Relaxed structures from a DFT study of the reaction O-H* + WF6 → O-WF5* + HF (first ligand exchange) on α-quartz SiO2(0001) with 9.7 geminal silanols per nm²

They can include metastable forms, forms that only their symmetry keeps from distorting, and reference structures, such as a clean host or a free molecule. Many lattices were held, and may come from another functional. Learned potentials proposed many of the starting structures, and made any amorphous part.

A slab (5 F, 27 H, 84 O, 35 Si and 1 W atoms), relaxed in r2SCAN+rVV10 with the first 56 atoms held:
152
Lattice="12.8783 0 0 -6.4392 11.153 0 0 0 27.5" pbc="T T F"
O 4.898 0.035 6
H 0.004 0.703 6.009
O 0.299 1.628 6
H 8.283 2.296 6.009
O 8.578 3.221 6
H 3.683 3.89 6.009
O 3.978 4.815 6
H -0.916 5.483 6.009
O -0.621 6.408 6
H 7.363 7.076 6.009
O 7.658 8.001 6
H 2.764 8.669 6.009
O 3.058 9.595 6
H -1.836 10.263 6.009
H 6.634 0.006 6.192
H 2.035 1.599 6.192
H 10.314 3.192 6.192
H 5.714 4.786 6.192
H 1.115 6.379 6.192
H -3.484 7.972 6.192
H 4.794 9.565 6.192
O 7.541 0.274 6.441
O 2.942 1.867 6.441
O -1.658 3.46 6.441
O 6.621 5.053 6.441
O 2.022 6.647 6.441
O -2.578 8.24 6.441
O 5.701 9.833 6.441
Si 4.106 0.968 7.098
Si -0.493 2.562 7.098
Si 7.786 4.155 7.098
Si 3.187 5.748 7.098
Si -1.413 7.341 7.098
Si 6.866 8.935 7.098
Si 2.267 10.528 7.098
O 9.677 0.513 7.697
O 5.077 2.107 7.697
O 0.478 3.7 7.697
O 8.757 5.293 7.697
O 4.157 6.887 7.697
O -0.442 8.48 7.697
O -5.042 10.073 7.697
O -0.869 1.538 8.291
O 7.41 3.131 8.291
O 2.81 4.724 8.291
O -1.789 6.317 8.291
O 6.49 7.911 8.291
O 1.891 9.504 8.291
O -2.709 11.097 8.291
Si 10.744 0.739 8.89
Si 6.144 2.333 8.89
Si 1.545 3.926 8.89
Si -3.054 5.519 8.89
Si 5.225 7.113 8.89
Si 0.625 8.706 8.89
Si -3.974 10.299 8.89
O 6.614 0.91 9.482
O 2.019 2.506 9.486
O 10.326 4.101 9.462
O 5.711 5.696 9.483
O 1.104 7.281 9.468
O -3.511 8.877 9.493
O 4.78 10.48 9.506
O 10.06 1.585 10.091
O 5.479 3.17 10.103
O 0.851 4.753 10.088
O 9.145 6.344 10.103
O 4.538 7.948 10.09
O -0.052 9.538 10.099
O -4.661 11.13 10.093
Si 1.731 1.472 10.695
Si 10.038 3.085 10.684
Si 5.427 4.668 10.698
Si 0.8 6.252 10.675
Si -3.787 7.841 10.704
Si 4.498 9.437 10.709
Si -0.096 11.035 10.7
O 8.589 3.355 11.34
O 3.957 4.88 11.336
O -0.666 6.473 11.309
O 4.89 0.095 11.373
O 0.276 1.681 11.364
O 7.63 8.03 11.37
O 3.041 9.647 11.374
O 7.481 0.127 11.823
O 2.866 1.696 11.824
O -1.711 3.316 11.818
O 6.547 4.915 11.844
O 1.92 6.477 11.815
O -2.66 8.076 11.839
O 5.629 9.643 11.85
Si 4.152 1.001 12.493
Si -0.417 2.624 12.484
Si 7.858 4.227 12.488
Si 3.231 5.797 12.452
Si -1.35 7.375 12.465
Si 6.922 8.938 12.505
Si 2.334 10.582 12.491
O 4.274 6.928 12.94
O 9.845 0.517 13.006
O 5.188 2.108 13.045
O 0.658 3.711 12.988
O -0.277 8.462 12.979
O -4.891 10.014 13.046
O 8.863 5.318 13.114
O 7.406 3.274 13.706
O -1.76 6.492 13.748
O 3.715 0.142 13.784
O -0.869 1.789 13.791
O 2.828 4.954 13.764
O 6.46 8.063 13.795
O 1.869 9.742 13.791
Si 10.77 0.88 14.29
Si 6.191 2.402 14.276
Si 1.597 4.04 14.275
Si -2.993 5.628 14.343
Si 5.121 7.299 14.257
Si 0.627 8.824 14.275
Si -3.956 10.394 14.317
O 2.368 2.763 14.907
O 6.898 1.159 15.006
O -2.269 4.345 15.002
O 1.388 7.583 14.986
O -3.178 9.174 15.033
O 5.087 10.787 14.993
O 5.602 5.966 15.079
H 6.485 0.287 15.198
H 1.948 1.913 15.157
H 4.24 3.157 15.218
H 10.184 3.483 15.205
H 0.996 6.714 15.208
O 4.232 8.239 15.24
H 4.648 9.937 15.208
O 1.575 0.16 15.319
H 8.902 1.567 15.341
O 9.854 1.767 15.315
O 5.214 3.268 15.337
H -0.263 4.704 15.325
O 0.69 4.909 15.319
H 3.282 8.013 15.304
H -3.539 8.286 15.258
H -1.259 9.517 15.284
O -0.302 9.716 15.284
H -5.822 11.129 15.32
O -3.724 6.602 15.424
H 8.513 6.268 16.076
F 7.263 4.058 16.173
F 3.821 4.73 16.548
W 5.683 4.996 16.667
F 7.163 6.087 17.204
F 4.981 6.321 17.756
F 5.66 3.82 18.091

A slab (5 F, 27 H, 84 O, 35 Si and 1 W atoms), relaxed in r2SCAN+rVV10 with the first 56 atoms held:
152
Lattice="12.8783 0 0 -6.4392 11.153 0 0 0 27.5" pbc="T T F"
O 4.898 0.035 6
H 0.004 0.703 6.009
O 0.299 1.628 6
H 8.283 2.296 6.009
O 8.578 3.221 6
H 3.683 3.89 6.009
O 3.978 4.815 6
H -0.916 5.483 6.009
O -0.621 6.408 6
H 7.363 7.076 6.009
O 7.658 8.001 6
H 2.764 8.669 6.009
O 3.058 9.595 6
H -1.836 10.263 6.009
H 6.634 0.006 6.192
H 2.035 1.599 6.192
H 10.314 3.192 6.192
H 5.714 4.786 6.192
H 1.115 6.379 6.192
H -3.484 7.972 6.192
H 4.794 9.565 6.192
O 7.541 0.274 6.441
O 2.942 1.867 6.441
O -1.658 3.46 6.441
O 6.621 5.053 6.441
O 2.022 6.647 6.441
O -2.578 8.24 6.441
O 5.701 9.833 6.441
Si 4.106 0.968 7.098
Si -0.493 2.562 7.098
Si 7.786 4.155 7.098
Si 3.187 5.748 7.098
Si -1.413 7.341 7.098
Si 6.866 8.935 7.098
Si 2.267 10.528 7.098
O 9.677 0.513 7.697
O 5.077 2.107 7.697
O 0.478 3.7 7.697
O 8.757 5.293 7.697
O 4.157 6.887 7.697
O -0.442 8.48 7.697
O -5.042 10.073 7.697
O -0.869 1.538 8.291
O 7.41 3.131 8.291
O 2.81 4.724 8.291
O -1.789 6.317 8.291
O 6.49 7.911 8.291
O 1.891 9.504 8.291
O -2.709 11.097 8.291
Si 10.744 0.739 8.89
Si 6.144 2.333 8.89
Si 1.545 3.926 8.89
Si -3.054 5.519 8.89
Si 5.225 7.113 8.89
Si 0.625 8.706 8.89
Si -3.974 10.299 8.89
O 6.621 0.913 9.488
O 2.021 2.51 9.494
O 10.302 4.1 9.483
O 5.707 5.692 9.473
O 1.098 7.288 9.491
O -3.493 8.879 9.478
O 4.774 10.466 9.476
O 10.066 1.569 10.098
O 5.469 3.167 10.097
O 0.86 4.767 10.094
O 9.147 6.356 10.097
O 4.53 7.937 10.092
O -0.052 9.54 10.098
O -4.655 11.134 10.091
Si 1.745 1.471 10.704
Si 10.026 3.066 10.695
Si 5.433 4.666 10.689
Si 0.829 6.259 10.708
Si -3.773 7.855 10.696
Si 4.485 9.435 10.685
Si -0.102 11.036 10.7
O 3.025 9.653 11.344
O 4.881 0.091 11.363
O 0.281 1.675 11.357
O 8.566 3.271 11.355
O 3.98 4.877 11.358
O -0.609 6.489 11.41
O 7.648 8.079 11.358
O 7.466 0.115 11.839
O 2.878 1.702 11.835
O -1.716 3.299 11.823
O 6.575 4.913 11.808
O 1.978 6.489 11.826
O -2.634 8.092 11.82
O 5.605 9.665 11.822
Si 4.172 1.001 12.499
Si -0.42 2.604 12.48
Si 7.868 4.216 12.467
Si 3.276 5.799 12.485
Si -1.353 7.412 12.515
Si 6.93 9.017 12.466
Si 2.336 10.582 12.473
O -4.932 10.168 12.946
O 9.838 0.517 12.998
O 5.241 2.097 13.013
O 0.661 3.688 12.985
O 8.951 5.288 12.983
O 4.341 6.893 13.003
O -0.303 8.526 13.054
O 3.73 0.138 13.788
O -0.864 1.764 13.787
O 7.402 3.372 13.766
O 2.843 4.927 13.776
O -1.796 6.565 13.813
O 6.516 8.165 13.779
O 1.912 9.719 13.781
Si 10.763 0.868 14.287
Si 6.147 2.503 14.291
Si 1.595 4.022 14.267
Si -3.026 5.629 14.294
Si 5.278 7.253 14.278
Si 0.755 8.711 14.251
Si -3.987 10.409 14.253
O 1.533 7.418 14.813
O -3.351 9.074 14.86
O 6.89 1.264 15.042
O 2.338 2.774 14.975
O -2.241 4.38 14.962
O 6.023 5.993 14.972
O 5.056 10.773 15.004
H 1.101 6.571 15.082
H -3.799 8.251 15.127
H 1.937 1.897 15.168
H 10.225 3.52 15.185
H 5.588 5.143 15.19
H 4.653 9.903 15.204
O 1.582 0.18 15.294
H 8.887 1.616 15.268
O 9.848 1.78 15.293
H 4.259 3.194 15.271
O 5.218 3.384 15.307
H -0.269 4.756 15.292
O 0.691 4.929 15.291
H 7.94 6.245 15.287
O 8.894 6.448 15.331
H 3.423 7.905 15.328
O 4.368 8.138 15.311
H -5.811 11.141 15.324
O -0.066 9.369 15.536
H 6.506 0.897 15.85
F -0.551 7.48 17.283
W -0.284 9.303 17.363
F -2.096 9.599 17.364
F 6.361 0.013 17.463
F 1.553 9.11 17.542
F -0.315 9.193 19.21

A slab (5 F, 27 H, 84 O, 35 Si and 1 W atoms), relaxed in r2SCAN+rVV10 with the first 56 atoms held:
152
Lattice="12.8783 0 0 -6.4392 11.153 0 0 0 27.5" pbc="T T F"
O 4.898 0.035 6
H 0.004 0.703 6.009
O 0.299 1.628 6
H 8.283 2.296 6.009
O 8.578 3.222 6
H 3.683 3.89 6.009
O 3.978 4.815 6
H -0.916 5.483 6.009
O -0.621 6.408 6
H 7.363 7.076 6.009
O 7.658 8.001 6
H 2.764 8.669 6.009
O 3.058 9.595 6
H -1.836 10.263 6.009
H 6.634 0.006 6.192
H 2.035 1.599 6.192
H 10.314 3.192 6.192
H 5.714 4.786 6.192
H 1.115 6.379 6.192
H -3.484 7.972 6.192
H 4.794 9.565 6.192
O 7.541 0.274 6.441
O 2.942 1.867 6.441
O -1.658 3.46 6.441
O 6.621 5.054 6.441
O 2.022 6.647 6.441
O -2.578 8.24 6.441
O 5.701 9.833 6.441
Si 4.106 0.968 7.098
Si -0.493 2.562 7.098
Si 7.786 4.155 7.098
Si 3.186 5.748 7.098
Si -1.413 7.342 7.098
Si 6.866 8.935 7.098
Si 2.267 10.528 7.098
O 9.677 0.514 7.697
O 5.077 2.107 7.697
O 0.478 3.7 7.697
O 8.757 5.293 7.697
O 4.157 6.887 7.697
O -0.442 8.48 7.697
O -5.042 10.073 7.697
O -0.869 1.538 8.291
O 7.41 3.131 8.291
O 2.81 4.724 8.291
O -1.789 6.317 8.291
O 6.49 7.911 8.291
O 1.891 9.504 8.291
O -2.709 11.097 8.291
Si 10.744 0.739 8.89
Si 6.144 2.333 8.89
Si 1.545 3.926 8.89
Si -3.054 5.519 8.89
Si 5.224 7.113 8.89
Si 0.625 8.706 8.89
Si -3.974 10.299 8.89
O 6.62 0.914 9.489
O 2.024 2.512 9.496
O 10.301 4.099 9.483
O 5.703 5.69 9.469
O 1.095 7.288 9.492
O -3.493 8.879 9.478
O 4.771 10.465 9.477
O 10.068 1.569 10.099
O 5.47 3.167 10.098
O 0.86 4.766 10.094
O 9.149 6.357 10.098
O 4.531 7.937 10.093
O -0.051 9.541 10.099
O -4.65 11.135 10.093
Si 1.753 1.473 10.707
Si 10.03 3.066 10.697
Si 5.433 4.666 10.688
Si 0.828 6.258 10.709
Si -3.77 7.855 10.697
Si 4.486 9.434 10.688
Si -0.099 11.036 10.702
O 4.887 0.088 11.37
O 0.29 1.675 11.363
O 8.571 3.27 11.361
O 3.983 4.875 11.363
O -0.61 6.484 11.411
O 7.653 8.078 11.363
O 3.028 9.649 11.353
O 7.472 0.116 11.837
O 2.889 1.704 11.835
O -1.708 3.301 11.819
O 6.581 4.92 11.798
O 1.978 6.488 11.824
O -2.628 8.095 11.818
O 5.611 9.666 11.82
Si 4.177 0.998 12.506
Si -0.413 2.607 12.481
Si 7.871 4.224 12.463
Si 3.277 5.802 12.485
Si -1.349 7.413 12.514
Si 6.934 9.018 12.469
Si 2.339 10.583 12.478
O 9.843 0.518 12.997
O 5.252 2.088 13.025
O 0.668 3.692 12.986
O 8.958 5.295 12.976
O 4.341 6.899 12.997
O -0.29 8.519 13.049
O -4.93 10.167 12.952
O 3.728 0.135 13.79
O -0.862 1.772 13.789
O 7.396 3.394 13.767
O 2.843 4.94 13.782
O -1.798 6.577 13.819
O 6.515 8.166 13.781
O 1.91 9.727 13.79
Si 10.766 0.876 14.286
Si 6.154 2.509 14.299
Si 1.597 4.03 14.271
Si -3.029 5.637 14.292
Si 5.275 7.256 14.275
Si 0.749 8.724 14.261
Si -3.993 10.416 14.264
O 1.526 7.443 14.848
O -3.37 9.082 14.89
O 6.921 1.279 15.043
O 2.343 2.785 14.982
O -2.243 4.39 14.964
O 6.016 5.994 14.969
O 5.059 10.781 15.005
H 1.1 6.589 15.101
H -3.811 8.246 15.125
H 8.885 1.626 15.249
H 1.942 1.908 15.177
H 10.225 3.528 15.183
H 5.579 5.148 15.195
H 4.657 9.91 15.198
H 0.615 0.004 15.312
O 1.57 0.195 15.291
O 9.847 1.786 15.289
H 4.265 3.178 15.292
O 5.222 3.377 15.321
H -0.276 4.757 15.276
O 0.684 4.934 15.289
H 7.929 6.245 15.276
O 8.882 6.453 15.322
H 3.415 7.906 15.312
O 4.361 8.14 15.306
O -0.105 9.397 15.511
H 6.626 0.974 15.911
F -2.052 10.744 16.795
F -1.793 8.098 17.111
W -0.699 9.566 17.241
F 0.368 11.1 17.464
F 0.723 8.541 17.828
F -1.185 9.718 19.021

A slab (5 F, 27 H, 84 O, 35 Si and 1 W atoms), relaxed in r2SCAN+rVV10 with the first 56 atoms held:
152
Lattice="12.8783 0 0 -6.4392 11.153 0 0 0 27.5" pbc="T T F"
O 4.898 0.035 6
H 0.004 0.703 6.009
O 0.299 1.628 6
H 8.283 2.296 6.009
O 8.578 3.222 6
H 3.683 3.89 6.009
O 3.978 4.815 6
H -0.916 5.483 6.009
O -0.621 6.408 6
H 7.363 7.076 6.009
O 7.658 8.001 6
H 2.764 8.669 6.009
O 3.058 9.595 6
H -1.836 10.263 6.009
H 6.634 0.006 6.192
H 2.035 1.599 6.192
H 10.314 3.192 6.192
H 5.714 4.786 6.192
H 1.115 6.379 6.192
H -3.484 7.972 6.192
H 4.794 9.565 6.192
O 7.541 0.274 6.441
O 2.942 1.867 6.441
O -1.658 3.46 6.441
O 6.621 5.054 6.441
O 2.022 6.647 6.441
O -2.578 8.24 6.441
O 5.701 9.833 6.441
Si 4.106 0.968 7.098
Si -0.493 2.562 7.098
Si 7.786 4.155 7.098
Si 3.186 5.748 7.098
Si -1.413 7.342 7.098
Si 6.866 8.935 7.098
Si 2.267 10.528 7.098
O 9.677 0.514 7.697
O 5.077 2.107 7.697
O 0.478 3.7 7.697
O 8.757 5.293 7.697
O 4.157 6.887 7.697
O -0.442 8.48 7.697
O -5.042 10.073 7.697
O -0.869 1.538 8.291
O 7.41 3.131 8.291
O 2.81 4.724 8.291
O -1.789 6.317 8.291
O 6.49 7.911 8.291
O 1.891 9.504 8.291
O -2.709 11.097 8.291
Si 10.744 0.739 8.89
Si 6.144 2.333 8.89
Si 1.545 3.926 8.89
Si -3.054 5.519 8.89
Si 5.224 7.113 8.89
Si 0.625 8.706 8.89
Si -3.974 10.299 8.89
O 6.609 0.905 9.474
O 2.016 2.5 9.465
O 10.278 4.094 9.482
O 5.699 5.695 9.488
O 1.133 7.285 9.46
O -3.519 8.877 9.5
O 4.792 10.485 9.512
O 10.054 1.581 10.094
O 5.481 3.171 10.101
O 0.865 4.755 10.094
O 9.146 6.349 10.101
O 4.549 7.952 10.096
O -0.049 9.528 10.101
O -4.656 11.133 10.097
Si 1.751 1.48 10.688
Si 10.017 3.074 10.708
Si 5.441 4.664 10.706
Si 0.834 6.259 10.67
Si -3.785 7.84 10.711
Si 4.513 9.44 10.715
Si -0.093 11.029 10.693
O -0.634 6.503 11.288
O 4.885 0.059 11.357
O 0.306 1.695 11.378
O 8.593 3.3 11.44
O 3.978 4.859 11.37
O 7.641 8.021 11.402
O 3.058 9.644 11.383
O 7.5 0.129 11.797
O 2.908 1.733 11.785
O -1.696 3.331 11.798
O 6.58 4.923 11.826
O 1.954 6.474 11.817
O -2.651 8.075 11.84
O 5.645 9.642 11.86
Si -1.322 7.394 12.444
Si 4.197 1.035 12.452
Si -0.402 2.655 12.472
Si 7.855 4.237 12.541
Si 3.247 5.779 12.478
Si 6.939 8.946 12.526
Si 2.348 10.599 12.483
O 5.306 2.104 12.917
O 9.877 0.522 12.986
O 0.657 3.758 12.977
O 4.312 6.887 12.977
O -0.275 8.501 12.965
O 8.897 5.339 13.102
O -4.865 10.017 13.057
O -1.698 6.481 13.717
O 3.717 0.239 13.771
O -0.862 1.843 13.789
O 7.347 3.429 13.841
O 2.82 4.966 13.802
O 6.455 8.09 13.831
O 1.874 9.768 13.784
Si 10.77 0.937 14.277
Si 6.171 2.396 14.268
Si 1.564 4.07 14.289
Si -2.952 5.659 14.315
Si 5.075 7.4 14.287
Si 0.624 8.861 14.264
Si -3.93 10.462 14.309
O 7.051 1.151 14.836
O 2.278 2.795 14.972
O 1.391 7.616 14.966
O -3.118 9.273 15.042
O 5.088 10.879 15.037
H 6.627 0.326 15.149
O -2.287 4.391 15.053
O 4.137 8.422 15.125
H 8.853 1.624 15.207
O 9.809 1.837 15.247
H 1.864 1.928 15.171
H 4.208 2.935 15.235
H 10.176 3.506 15.179
H 0.996 6.744 15.18
H 3.187 8.182 15.184
H -3.452 8.364 15.221
H 4.633 10.026 15.213
H 0.607 0.002 15.289
O 1.564 0.199 15.303
H -0.29 4.767 15.334
O 0.662 4.977 15.309
O 5.458 6.183 15.341
H -1.254 9.584 15.272
O -0.288 9.74 15.289
O 5.169 2.993 15.378
O -3.649 6.708 15.355
H 8.594 6.455 16.036
F 7.01 4.483 16.726
W 5.746 5.77 17.125
F 7.196 6.976 17.153
F 4.296 4.663 17.256
F 4.711 7.202 17.654
F 6.093 5.472 18.918
